Simulation summary

According to PET-MAD-S 1.6 (machine-learned potential), brownmillerite Ba2In2O5 (-0.75% axial strain in the [100] direction) has an E(ε) − E(0) of 0.285 meV per atom and a uniaxial stress (+ tensile, − compressive) of -0.697 GPa. At the PBE level, orthorhombic HgGeSe2 [Pmn21] (ε_biax = +2.4% in the (001) plane) (remark: doubtful: it relaxed to a cell whose proportions differ from the given one's by over 8%) shows an E(ε) − E(0) of 2.679 meV per atom and an avg. in-plane stress (+ = tension) of 0.749 GPa. According to PET-OMAD-S (machine-learned potential), LiNi2Sn [Fm-3m] (+1% biaxial strain in the (110) plane) has an E(ε) − E(0) of 1.561 meV per atom and an avg. in-plane stress (+ = tension) of 1.895 GPa. According to PBEsol, rhombohedral Sc4InN5 [R-3m] (ε_biax = +1.5% in the (0001) plane) has an E(ε) − E(0) of 7.152 meV per atom and an avg. in-plane stress (+ = tension) of 6.728 GPa. According to WC, orthorhombic TaNbP2 [Imm2] (applied [010]–[100] shear of +1.5%) has an E(ε) − E(0) of 2.222 meV per atom and a shear stress τ of 3.036 GPa. At the CHGNet 0.3.0 (machine-learned potential) level, trigonal Al6P5As [P3m1] (ε_biax = +1% in the (0001) plane) shows an E(ε) − E(0) of 1.202 meV per atom and an avg. in-plane stress (+ = tension) of 0.827 GPa. According to rigid-ion Morse (force field), tetragonal BaSrZr2O6 [P4/mmm] ((001)-plane biaxial strain: +3.6%, cell clamped out of plane) has an E(ε) − E(0) of 47.21 meV per atom and an avg. in-plane stress (+ = tension) of 12.90 GPa. According to PBE, Bi3AlO6 [R3] (+1.5% biaxial strain in the (0001) plane) has an E(ε) − E(0) of 3.714 meV per atom and an avg. in-plane stress (+ = tension) of 2.881 GPa. At the CHGNet 0.3.0 (machine-learned potential) level, rhombohedral HgZnS2 [R3m] (ε_biax = -1.6% in the (11-20) plane) shows an E(ε) − E(0) of 1.900 meV per atom and an avg. in-plane stress (+ = tension) of -0.778 GPa. At the PBEsol level, In2GaAlO6 [R3] (+1.2% biaxial strain in the (0001) plane) shows an E(ε) − E(0) of 3.634 meV per atom and an avg. in-plane stress (+ = tension) of 4.665 GPa. According to PET-OMat-S (machine-learned potential), CoAuAs2S2 [P21] (+1.5% biaxial strain in the (010) plane) has an E(ε) − E(0) of 4.141 meV per atom and an avg. in-plane stress (+ = tension) of 2.531 GPa. According to PBEsol, Na2Cu4S3 [C2/m] (-1.2% biaxial strain in the (010) plane) has an E(ε) − E(0) of 1.419 meV per atom and an avg. in-plane stress (+ = tension) of -1.242 GPa. According to revPBE, tetragonal ScSnSe2I [I-4m2] (+3% axial strain in the [001] direction) has an E(ε) − E(0) of 4.860 meV per atom and a uniaxial stress (+ tensile, − compressive) of 1.493 GPa. At the CHGNet 0.3.0 (machine-learned potential) level, an ultrathin sheet of RuPd4AlI2 (biaxially strained in plane by +3%) shows an E(ε) − E(0) of 7.900 meV per atom and a mean in-plane 2D stress (positive = tensile) of 1.677 N/m. At the r²SCAN level, 2H-GaAs (-0.75% axial strain in the [0001] direction) shows an E(ε) − E(0) of 0.638 meV per atom and a uniaxial stress (+ tensile, − compressive) of -1.187 GPa. At the PBEsol level, an ultrathin sheet of SnPtSe4 (biaxially strained in plane by -1%) shows an E(ε) − E(0) of 2.298 meV per atom and a mean in-plane 2D stress (positive = tensile) of -0.897 N/m. According to MACE-MPA-0 (machine-learned potential), orthorhombic ZrWMo [Imma] (ε_biax = +0.5% in the (001) plane) has an E(ε) − E(0) of 0.742 meV per atom and an avg. in-plane stress (+ = tension) of 1.282 GPa. At the MACE-MPA-0 (machine-learned potential) level, trigonal Ta3Nb3V2N8 [P3m1] (ε_biax = -2.4% in the (0001) plane) shows an E(ε) − E(0) of 26.40 meV per atom and an avg. in-plane stress (+ = tension) of -17.57 GPa. According to rVV10, orthorhombic TlInAsBr [Fmmm] ((100)-plane biaxial strain: +2%, cell clamped out of plane) (remark: doubtful: it includes the strain energy of another functional's geometry) has an E(ε) − E(0) of -12.77 meV per atom. According to GFN1-xTB (tight binding), monoclinic Ge3Si7 [Cm] (-0.8% axial strain in the [010] direction) has an E(ε) − E(0) of 0.541 meV per atom and a uniaxial stress (+ tensile, − compressive) of -0.954 GPa. At the MACE-MPA-0 (machine-learned potential) level, rhombohedral EuSrSeTe [R3m] (under uniaxial strain of -4.5% in the [0001] direction, other dimensions fixed) shows an E(ε) − E(0) of 13.81 meV per atom and a uniaxial stress (+ tensile, − compressive) of -3.000 GPa. At the rigid-ion Morse (force field) level, monoclinic SnSi2O6 [C2] (ε_biax = +2.4% in the (100) plane) (remark: doubtful: it relaxed to a cell whose proportions differ from the given one's by over 8%) shows an E(ε) − E(0) of 2.288 meV per atom and an avg. in-plane stress (+ = tension) of 0.957 GPa. At the MACE-MPA-0 (machine-learned potential) level, orthorhombic HfZrNb2O8 [Pmm2] (ε_biax = +0.75% in the (001) plane) shows an E(ε) − E(0) of 2.062 meV per atom and an avg. in-plane stress (+ = tension) of 3.910 GPa. According to EDIP (force field), 27R-SiC (-1.6% axial strain in the [1-100] direction) has an E(ε) − E(0) of 3.243 meV per atom and a uniaxial stress (+ tensile, − compressive) of -6.255 GPa. At the GFN1-xTB (tight binding) level, rhombohedral In3AlN4 [R3m] ((10-10)-plane biaxial strain: -3%, cell clamped out of plane) shows an E(ε) − E(0) of 18.22 meV per atom and an avg. in-plane stress (+ = tension) of -6.359 GPa. At the MACE-MPA-0 (machine-learned potential) level, hexagonal CsBa2PI2 [P-6m2] (applied [0001]–[11-20] shear of +2.25%) shows an E(ε) − E(0) of 0.554 meV per atom and a shear stress τ of 0.200 GPa. At the MACE-MPA-0+D3(BJ) (machine-learned potential) level, Mg2AsCl [P3m1] (+2.4% biaxial strain in the (0001) plane, other dimensions held) shows an E(ε) − E(0) of 9.462 meV per atom and an avg. in-plane stress (+ = tension) of 2.627 GPa. At the r²SCAN level, monoclinic In2GaAlN4 [P21] (applied [100]–[010] shear of +1.5%) shows an E(ε) − E(0) of 0.668 meV per atom and a shear stress τ of 1.093 GPa. According to PET-MAD-S 1.6+D3(BJ) (machine-learned potential), tetragonal YSc2InN4 [I4/mmm] (applied [110]–[001] shear of +2.25%) has an E(ε) − E(0) of 2.457 meV per atom and a shear stress τ of 2.854 GPa. At the PBE level, YScO3 [P63/mmc] (-0.8% uniaxial strain along [1-100]) shows an E(ε) − E(0) of 0.520 meV per atom and a uniaxial stress (+ tensile, − compressive) of -1.376 GPa. According to PET-OMat-S (machine-learned potential), tetragonal Ba2ScNbO6 [P4/mmm] (+1% axial strain in the [110] direction) has an E(ε) − E(0) of 1.015 meV per atom and a uniaxial stress (+ tensile, − compressive) of 2.228 GPa. At the SCAN level, B1 MgO ((001)-plane biaxial strain: +2.4%, cell clamped out of plane) shows an E(ε) − E(0) of 11.66 meV per atom and an avg. in-plane stress (+ = tension) of 8.289 GPa.